Crystal  Symmetry  Case  expt.  Method  Remark  Result
NaInClI  P4/mmm  -  -  PBE  -  formation enthalpy -1.07 eV per atom
2H-WSe2  P6_3/mmc  under biaxial strain of +2.4% in the (0001) plane  -  PBE+D3(BJ)  -  minimum optical phonon frequency ω_min at the Γ point (imaginary modes negative) 24.51 cm-1
ordered HgS0.5Se0.5  P-4m2  -  -  Stillinger-Weber (force field)  -  volume 26.6 Å³ per atom
Ba2BiTaO6  Pmm2  uniaxial [001] strain of +3%  -  AM05  doubtful  hole eff. mass (directional harmonic avg.) 1.097 mₑ
ordered AlP0.5As0.5  Cm  -  -  PBE  -  formation enthalpy -0.56 eV per atom
LiPt4PBi2  P4/mmm  -  -  PBEsol  -  formation enthalpy -0.19 eV per atom
trigonal Te  -  under biaxial strain of +1.6% in the (0001) plane  unstrained Te (hexagonal, P3121): a = 4.457, c = 5.927 Å; unstrained Te (hexagonal-rhombohedral, metallic, P3121): density 6.24 g/cm³  PBE+D3(BJ)  -  lattice constant a 4.379 Å; cell parameter along the c axis 5.902 Å; mass per unit volume 6.486 g/cm^3; average nearest-neighbor distance ⟨d_NN⟩ 2.909 Å; shortest bond length from Te to its first coordination sphere 2.909 Å; largest Te–ligand distance in the first coordination shell 2.909 Å
ScInGaAlS6  R3  under biaxial strain of -1.5% in the (11-20) plane  -  PBE  -  E(ε) − E(0) 3.891 meV/atom; mean in-plane stress σ_∥ (positive = tensile) -2.005 GPa
Cs2SiCl2F4  I4/mmm  +0.5% biaxial strain in the (110) plane  -  PBEsol  -  hole eff. mass (directional harmonic avg.) 2.043 mₑ; E(ε) − E(0) -0.091 meV/atom; mean in-plane stress σ_∥ (positive = tensile) 0.086 GPa
Fe2PtNi  Pmmm  +0.8% biaxial strain in the (010) plane  -  EAM (force field)  -  E(ε) − E(0) 0.273 meV/atom; mean in-plane stress σ_∥ (positive = tensile) 0.441 GPa
CuBiPCl  Pmn2_1  -  -  PW91  -  volume 24.3 Å³ per atom
NaAlMnO4  P6_222  -  -  r²SCAN  -  magnetic moment 0.43 Bohr magnetons per atom